Ti$_3$PdAl$_2$C in No. 227 was studied in DFT-r2SCAN, where its 3d-projected electron count per Ti site in the occupied bands equals 2.8, its Ti 3d-band center vs. E$_F$ (occupied states) equals -1.80 eV, its 4d-projected electron count per Pd site in the occupied bands equals 9.3, its Pd 4d-band center vs. E$_F$ (occupied states) equals -4.20 eV, its 3p-projected electron count per Al site in the occupied bands equals 2.4 and its Al 3p-band center vs. E$_F$ (occupied states) equals -2.94 eV. Na$_2$CeO$_3$ in No. 12 was studied in DFT-r2SCAN, where its 5d-projected electron count per Ce site in the occupied bands equals 1.5, its occupied Ce 5d band center relative to the valence band maximum equals -1.92 eV, its 4f-projected electron count per Ce site in the occupied bands equals 0.9, its occupied Ce 4f band center relative to the valence band maximum equals -0.67 eV, its 2p-projected electron count per O site in the occupied bands equals 4.9 and its occupied O 2p band center relative to the valence band maximum equals -1.12 eV. Within r2SCAN+rVV10, Y$_4$GeBi$_2$ in No. 122 is found to have a 4d-projected electron count per Y site in the occupied bands of 2.1, an Y 4d-band center vs. E$_F$ (occupied states) of -2.25 eV, a 4s-projected electron count per Ge site in the occupied bands of 1.4, a Ge 4s-band center vs. E$_F$ (occupied states) of -8.49 eV, a 4p-projected electron count per Ge site in the occupied bands of 3.2 and a Ge 4p-band center vs. E$_F$ (occupied states) of -2.17 eV. Within DFT-r2SCAN, TlBi3O4I2 in Amm2 is found to have a 6p-projected electron count per Bi site in the occupied bands of 1.5, an occupied Bi 6p band center relative to the valence band maximum of -3.75 eV, a 2p-projected electron count per O site in the occupied bands of 5.0, an occupied O 2p band center relative to the valence band maximum of -3.03 eV, a 5p-projected electron count per I site in the occupied bands of 5.4 and an occupied I 5p band center relative to the valence band maximum of -1.40 eV. KY2Ti2O5S2 in P4/mmm was studied in DFT-r2SCAN, where its 2p-projected electron count per O site in the occupied bands equals 4.9, its O 2p-band center vs. E$_F$ (occupied states) equals -6.14 eV, its 3p-projected electron count per S site in the occupied bands equals 5.0 and its S 3p-band center vs. E$_F$ (occupied states) equals -3.75 eV. Within DFT-r2SCAN, ScPtGa in No. 62 is found to have a 4p-projected electron count per Ga site in the occupied bands of 2.5 and a Ga 4p-band center vs. E$_F$ (occupied states) of -3.23 eV. Within r2SCAN+U, CoCrO$_4$·H$_2$O in No. 15 is found to have a 1s-projected electron count per H site in the occupied bands of 0.3 and an occupied H 1s band center relative to the valence band maximum of -7.94 eV. CaFeIrP$_2$ in No. 119 was studied in DFT-r2SCAN, where its 3d-projected electron count per Fe site in the occupied bands equals 7.0, its Fe 3d-band center vs. E$_F$ (occupied states) equals -2.41 eV, its 5d-projected electron count per Ir site in the occupied bands equals 8.1, its Ir 5d-band center vs. E$_F$ (occupied states) equals -3.94 eV, its 3p-projected electron count per P site in the occupied bands equals 3.8 and its P 3p-band center vs. E$_F$ (occupied states) equals -5.19 eV. Within r2SCAN+rVV10, CoTaTe$_2$ in No. 156 is found to have a 5p-projected electron count per Te site in the occupied bands of 4.3 and an occupied Te 5p band center relative to the valence band maximum of -3.51 eV. Within r2SCAN+rVV10, LaPTe in No. 11 is found to have a 5s-projected electron count per Te site in the occupied bands of 1.7, a Te 5s-band center vs. E$_F$ (occupied states) of -10.29 eV, a 5p-projected electron count per Te site in the occupied bands of 4.4 and a Te 5p-band center vs. E$_F$ (occupied states) of -1.93 eV. SrNiIn$_6$ in No. 123 was studied in DFT-r2SCAN, where its 3d-projected electron count per Ni site in the occupied bands equals 8.9, its Ni 3d-band center vs. E$_F$ (occupied states) equals -1.71 eV, its 5s-projected electron count per In site in the occupied bands equals 1.1, its In 5s-band center vs. E$_F$ (occupied states) equals -5.90 eV, its 5p-projected electron count per In site in the occupied bands equals 2.2 and its In 5p-band center vs. E$_F$ (occupied states) equals -3.18 eV. Within r2SCAN+rVV10, KYS$_2$ in No. 166 is found to have a 3p-projected electron count per K site in the occupied bands of 6.0, an occupied K 3p band center relative to the valence band maximum of -12.70 eV, a 4d-projected electron count per Y site in the occupied bands of 1.7, a 3p-projected electron count per S site in the occupied bands of 5.0 and an occupied S 3p band center relative to the valence band maximum of -1.43 eV. YCoGe$_2$ in No. 63 was studied in DFT-r2SCAN, where its 4d-projected electron count per Y site in the occupied bands equals 2.1, its Y 4d-band center vs. E$_F$ (occupied states) equals -2.78 eV, its 3d-projected electron count per Co site in the occupied bands equals 8.0, its Co 3d-band center vs. E$_F$ (occupied states) equals -1.62 eV, its 4s-projected electron count per Ge site in the occupied bands equals 1.4 and its Ge 4s-band center vs. E$_F$ (occupied states) equals -9.17 eV. Sr$_2$Pt$_3$Sn$_4$Ge in No. 115 was studied in DFT-r2SCAN, where its 4s-projected electron count per Ge site in the occupied bands equals 1.6, its Ge 4s-band center vs. E$_F$ (occupied states) equals -8.23 eV, its 4p-projected electron count per Ge site in the occupied bands equals 2.8 and its Ge 4p-band center vs. E$_F$ (occupied states) equals -3.67 eV. Within DFT-r2SCAN, V$_2$CoNi$_9$ in No. 123 is found to have a 3d-projected electron count per V site in the occupied bands of 3.9, a V 3d-band center vs. E$_F$ (occupied states) of -2.99 eV, a 3d-projected electron count per Co site in the occupied bands of 7.7, a Co 3d-band center vs. E$_F$ (occupied states) of -2.84 eV, a 3d-projected electron count per Ni site in the occupied bands of 8.8 and a Ni 3d-band center vs. E$_F$ (occupied states) of -2.39 eV. GdRh2In in P4/mmm was studied in DFT-r2SCAN, where its 5s-projected electron count per In site in the occupied bands equals 1.0, its In 5s-band center vs. E$_F$ (occupied states) equals -6.71 eV, its 5p-projected electron count per In site in the occupied bands equals 2.1 and its In 5p-band center vs. E$_F$ (occupied states) equals -3.20 eV. CaY$_3$S$_4$ in No. 47 was studied in DFT-r2SCAN, where its 4d-projected electron count per Y site in the occupied bands equals 2.2, its 3p-projected electron count per S site in the occupied bands equals 4.8 and its S 3p-band center vs. E$_F$ (occupied states) equals -5.37 eV. CoMnPtO$_6$ in No. 163 was studied in r2SCAN+U, where its 2p-projected electron count per O site in the occupied bands equals 4.9 and its O 2p-band center vs. E$_F$ (occupied states) equals -3.96 eV. BaPd2GaSb in P4/nmm was studied in DFT-r2SCAN, where its 4p-projected electron count per Ga site in the occupied bands equals 2.1, its Ga 4p-band center vs. E$_F$ (occupied states) equals -2.69 eV, its 5s-projected electron count per Sb site in the occupied bands equals 1.7, its Sb 5s-band center vs. E$_F$ (occupied states) equals -9.48 eV, its 5p-projected electron count per Sb site in the occupied bands equals 3.8 and its Sb 5p-band center vs. E$_F$ (occupied states) equals -2.88 eV. CaRh6Ge4 in P-6m2 was studied in DFT-r2SCAN, where its 4d-projected electron count per Rh site in the occupied bands equals 8.4, its Rh 4d-band center vs. E$_F$ (occupied states) equals -2.53 eV, its 4s-projected electron count per Ge site in the occupied bands equals 1.4, its Ge 4s-band center vs. E$_F$ (occupied states) equals -9.33 eV, its 4p-projected electron count per Ge site in the occupied bands equals 2.7 and its Ge 4p-band center vs. E$_F$ (occupied states) equals -3.94 eV. Within r2SCAN+rVV10, potassium chloroplatinate in I4/m is found to have a 3p-projected electron count per K site in the occupied bands of 6.0, an occupied K 3p band center relative to the valence band maximum of -11.55 eV, a 5d-projected electron count per Pt site in the occupied bands of 8.0, an occupied Pt 5d band center relative to the valence band maximum of -3.31 eV, a 3p-projected electron count per Cl site in the occupied bands of 5.4 and an occupied Cl 3p band center relative to the valence band maximum of -1.76 eV. La$_2$Pd$_4$AuP$_3$ in No. 115 was studied in DFT-r2SCAN, where its 5d-projected electron count per La site in the occupied bands equals 2.1, its La 5d-band center vs. E$_F$ (occupied states) equals -2.88 eV, its 4f-projected electron count per La site in the occupied bands equals 0.2, its La 4f-band center vs. E$_F$ (occupied states) equals -2.15 eV, its 4d-projected electron count per Pd site in the occupied bands equals 9.2 and its Pd 4d-band center vs. E$_F$ (occupied states) equals -3.52 eV. Within DFT-r2SCAN, Mg$_5$Pd$_6$As in No. 65 is found to have a 4d-projected electron count per Pd site in the occupied bands of 9.6, a Pd 4d-band center vs. E$_F$ (occupied states) of -3.24 eV, a 4s-projected electron count per As site in the occupied bands of 1.7, an As 4s-band center vs. E$_F$ (occupied states) of -11.47 eV, a 4p-projected electron count per As site in the occupied bands of 3.9 and an As 4p-band center vs. E$_F$ (occupied states) of -4.27 eV. ScRhBi in No. 216 was studied in DFT-r2SCAN, where its 6p-projected electron count per Bi site in the occupied bands equals 3.6 and its Bi 6p-band center vs. E$_F$ (occupied states) equals -2.92 eV. Within r2SCAN+rVV10, AgAlGeSe$_4$ in No. 82 is found to have a 4d-projected electron count per Ag site in the occupied bands of 9.8, an occupied Ag 4d band center relative to the valence band maximum of -2.92 eV, a 3p-projected electron count per Al site in the occupied bands of 1.7, a 4s-projected electron count per Ge site in the occupied bands of 1.3, an occupied Ge 4s band center relative to the valence band maximum of -9.46 eV and a 4p-projected electron count per Ge site in the occupied bands of 2.2. La3ScIn4 in P4/mmm was studied in DFT-r2SCAN, where its 5s-projected electron count per In site in the occupied bands equals 1.2, its In 5s-band center vs. E$_F$ (occupied states) equals -5.50 eV, its 5p-projected electron count per In site in the occupied bands equals 2.1 and its In 5p-band center vs. E$_F$ (occupied states) equals -1.79 eV. Within r2SCAN+rVV10, KAuZrTe$_2$Se in No. 11 is found to have a 5s-projected electron count per Te site in the occupied bands of 1.8, an occupied Te 5s band center relative to the valence band maximum of -11.53 eV, a 5p-projected electron count per Te site in the occupied bands of 4.6, an occupied Te 5p band center relative to the valence band maximum of -2.91 eV, a 4p-projected electron count per Se site in the occupied bands of 4.7 and an occupied Se 4p band center relative to the valence band maximum of -3.72 eV. Within DFT-r2SCAN, NdRhSn in P-62m is found to have a 5d-projected electron count per Nd site in the occupied bands of 2.2, a Nd 5d-band center vs. E$_F$ (occupied states) of -2.26 eV, a 4d-projected electron count per Rh site in the occupied bands of 8.4, a Rh 4d-band center vs. E$_F$ (occupied states) of -2.23 eV, a 5s-projected electron count per Sn site in the occupied bands of 1.3 and a Sn 5s-band center vs. E$_F$ (occupied states) of -7.63 eV. Within DFT-r2SCAN, KCuRe$_2$O$_8$ in No. 147 is found to have a 2p-projected electron count per O site in the occupied bands of 4.8 and an occupied O 2p band center relative to the valence band maximum of -5.04 eV. Tl3HoSb2Se6 in C2/m was studied in r2SCAN+rVV10, where its 6s-projected electron count per Tl site in the occupied bands equals 1.9, its occupied Tl 6s band center relative to the valence band maximum equals -4.75 eV, its 6p-projected electron count per Tl site in the occupied bands equals 1.0, its 5d-projected electron count per Ho site in the occupied bands equals 1.8, its 5s-projected electron count per Sb site in the occupied bands equals 1.9 and its occupied Sb 5s band center relative to the valence band maximum equals -8.18 eV. AlPSe$_3$ in No. 12 was studied in r2SCAN+rVV10, where its 3p-projected electron count per Al site in the occupied bands equals 1.7, its 3p-projected electron count per P site in the occupied bands equals 3.0, its 4p-projected electron count per Se site in the occupied bands equals 4.4 and its occupied Se 4p band center relative to the valence band maximum equals -2.86 eV. Cs$_3$In$_3$(PO$_4$)$_4$ in No. 15 was studied in DFT-r2SCAN, where its 3p-projected electron count per P site in the occupied bands equals 1.1, its occupied P 3p band center relative to the valence band maximum equals -4.75 eV, its 2p-projected electron count per O site in the occupied bands equals 5.0 and its occupied O 2p band center relative to the valence band maximum equals -2.51 eV.